Zr2SiGeO8 (space group No. 119); evGW0@r2SCAN; calculated energy band gap: 7.29 eV
Cs2Rb2HgBi2 (space group R-3m), (11-20) surface, 9.5 Å film; HSE06; mean nearest-neighbour (NN) spacing: 3.326 Å; geometric slab thickness excluding atomic radii: 6.902 Å; shortest nearest-neighbor distance: 2.752 Å
Ba2AuP (space group No. 160), substitutional silicon impurity at the phosphorus site, 1 of 7 replaced; r2SCAN+D3(BJ)-ATM; total magnetic moment per cell: 1 μ_B; largest on-site spin moment: 0.145 μ_B
BaBi2Al2O7 (space group No. 155), substitutional germanium impurity at the bismuth site, 1 of 8 replaced; PBEsol; total magnetic moment per cell: 1 μ_B; largest on-site spin moment: 0.117 μ_B
(100) In3Ga2AsSb4 surface (space group No. 44), d_slab = 4.4 Å; r2SCAN; mean nearest-neighbour (NN) spacing: 2.650 Å; geometric slab thickness excluding atomic radii: 3.351 Å; shortest nearest-neighbor distance: 2.585 Å
Y6RhIn2 (space group No. 189), neutral indium-on-yttrium antisite defect (14-fold site), 27-atom host supercell; v2-sregTM; D(E) averaged from about 0.4 eV below to about 0.4 eV above EF: 1.167 states/eV per atom
TiBiAl2O6 (space group No. 146), neutral titanium-site vacancy, 40-atom simulation cell, with respect to the elemental phases; r2SCAN (remark: doubtful: the run may have ended in a false, metastable or unconverged electronic or spin state); defect formation energy: 2.20 eV
(110) Mg3ScNi4 surface (space group No. 123), d_slab = 8.7 Å; GAM; vacuum work function: 3.73 eV
Fr2NaTlCl6 (space group Fm-3m), neutral Na-on-Tl antisite, 40-atom cell; HSE06 (remark: doubtful: the cell's symmetry or starting geometry may have kept it from a lower structure); calculated highest occupied to lowest unoccupied eigenvalue gap: 0.000 eV; total magnetic moment per cell: 2 μ_B; largest on-site spin moment: 0.264 μ_B
Y3SbO7 (space group No. 63), substitutional bismuth impurity at the antimony site, 1 of 4 replaced; BLYP (remark: doubtful: it includes the strain energy of another functional's geometry); substitution energy: 2.71 eV
(110) Nb5IrRh4 surface (space group No. 123), d_slab = 8.0 Å; r2SCAN; mean nearest-neighbour (NN) spacing: 2.671 Å; geometric slab thickness excluding atomic radii: 6.011 Å; shortest nearest-neighbor distance: 2.610 Å
(11-20) SrGaSi surface (space group No. 187), d_slab = 22.9 Å; r2SCAN; mean nearest-neighbour (NN) spacing: 2.729 Å; geometric slab thickness excluding atomic radii: 21.64 Å; shortest nearest-neighbor distance: 2.384 Å
(11-20) Cu4Al3 surface (space group No. 160), d_slab = 5.4 Å; HSE06; calculated energy band gap: 0.00 eV; vs expt.: bulk Cu4Al3 (monoclinic): band gap 0 eV (metallic, no gap)
CoSn2 (space group No. 140), substitutional nickel impurity at the cobalt site, 1 of 8 replaced; HSEsol; D(E) averaged from about 0.4 eV below to about 0.4 eV above EF: 0.321 states/eV per atom
(110) MnFe2Ge surface (space group No. 216), d_slab = 7.9 Å; HSE06 (remark: doubtful: it includes the strain energy of another functional's geometry); specific surface energy: 1.09 J m⁻²
Y4Ir7Ge6 (space group Im-3m), Sn substituting for Ge, 8.33% Sn; PBEsol; D(E) averaged from about 0.4 eV below to about 0.4 eV above EF: 0.380 states/eV per atom
B2 IrAl (space group No. 221); rev-vdW-DF2 (remark: doubtful); D(E) averaged from about 0.4 eV below to about 0.4 eV above EF: 0.331 states/eV per atom
(001) CsTlF2 surface (space group No. 12), d_slab = 10.8 Å; HSE12s (remark: doubtful: it includes the strain energy of another functional's geometry); specific surface energy: 0.29 J m⁻²
(010) Ba2BiNbO6 surface (space group No. 12), d_slab = 9.0 Å; PBEsol; electron affinity χ: 3.56 eV
(10-11) CaTiO3 surface (space group No. 148), d_slab = 17.4 Å; HSE06; mean nearest-neighbour (NN) spacing: 1.933 Å; geometric slab thickness excluding atomic radii: 16.91 Å; shortest nearest-neighbor distance: 1.740 Å
Ta2O5 (space group No. 59), substitutional chromium impurity at the tantalum site, 25% Cr-doped; r2SCAN (remark: doubtful: differences from other cells or methods may come from unequal k-meshes, smearings or other settings); largest on-site spin moment: 0.893 μ_B
V2RhC (space group No. 194), neutral rhodium-on-vanadium antisite defect, 32-atom host supercell; r2SCAN+SOC; D(E) averaged from about 0.4 eV below to about 0.4 eV above EF: 0.696 states/eV per atom
AgCu7 (space group No. 65); r2SCAN+D3(BJ)-ATM; D(E) averaged from about 0.4 eV below to about 0.4 eV above EF: 0.280 states/eV per atom
Ca3PdCu, (010) film, about 8 Å thick (on the ordered crystal's own axes); PBEsol; lattice parameter a: 7.783 Å; b: 8.231 Å; mean nearest-neighbour (NN) spacing: 2.779 Å; z_max − z_min of the atomic positions: 6.977 Å
(100) TiCo2Al surface (space group No. 44), d_slab = 9.2 Å; LDA (remark: doubtful: it includes the strain energy of another functional's geometry); specific surface energy: 2.80 J m⁻²
(100) Ge2Si5 surface (space group No. 12), H-passivated thin film, t = 15.7 Å; LDA (remark: doubtful: it includes the strain energy of another functional's geometry); E_surf with the bulk solid and H2 molecules as reference states: 0.312 J m⁻²
La3RhIn4 (space group Im-3m); PBEsol; D(E) averaged from about 0.4 eV below to about 0.4 eV above EF: 1.076 states/eV per atom; Γ-point frequency of the computational cell's topmost phonon branch: 162.9 cm-1
InAl4P4As (space group No. 44); r2SCAN+D4; E_form: -0.63 eV per atom
LaInZnSe3 (space group No. 11); PBEsol; arithmetic mean of the Voigt and Reuss shear moduli: 16.59 GPa; isotropic Young's modulus in the Voigt–Reuss–Hill (VRH) scheme: 41.06 GPa; Γ-point frequency of the computational cell's topmost phonon branch: 216.0 cm-1; Poisson's ratio (Voigt–Reuss–Hill average): 0.238; longitudinal wave speed cL in a polycrystal: 3.003 km/s; speed of sound (shear waves, polycrystal): 1.761 km/s
(001) LaYGe3 surface (space group No. 63), d_slab = 8.0 Å; r2SCAN (remark: doubtful); D(E) averaged from about 0.2 eV below to about 0.2 eV above EF: 0.450 states/eV per atom
FrZnAs (space group P-6m2), (11-20) surface, 10.6 Å film; MS0 (remark: doubtful: it includes the strain energy of another functional's geometry); specific surface energy: 0.26 J m⁻²
(001) NiBiSe surface (space group No. 198), d_slab = 9.2 Å; HISS; calculated energy band gap: 0.00 eV